Calculations on Sn3Ge3Se3STe2 (Cm) with DFT-PBEsol yield a bulk modulus of 42 GPa.